{"formula": "Sr2AgCs2I5", "sg": "P4/mmm", "xc": "rev-vdW-DF2", "remark": "the crystal is unstable", "iodine loss energy referenced to the elemental solid [eV per I atom]": 0.65}
{"formula": "CsMgI3", "sg": "Pm-3m", "xc": "rev-vdW-DF2", "remark": "the crystal is unstable", "iodine loss energy referenced to the elemental solid [eV per I atom]": 1.51}
{"formula": "SbTeI (antimony telluride iodide)", "sg": "C2/m", "xc": "optB86b-vdW", "iodine loss energy referenced to the elemental solid [eV per I atom]": 0.49}
{"formula": "PtI3Cl", "sg": "Cc", "case": "species: I", "xc": "r2SCAN+rVV10", "iodine loss energy referenced to the elemental solid [eV per I atom]": 0.10, "relative mass loss Δm/m0 for the first I removal step [%]": 10.4}
{"formula": "In2ZrI6", "sg": "P21/c", "xc": "r2SCAN+rVV10", "iodine loss energy referenced to the elemental solid [eV per I atom]": 1.03, "relative mass loss Δm/m0 for the first I removal step [%]": 58.6}
{"formula": "Sr4Cs2I9", "sg": "P-1", "xc": "r2SCAN+rVV10", "remark": "the crystal is unstable", "iodine loss energy referenced to the elemental solid [eV per I atom]": 2.87}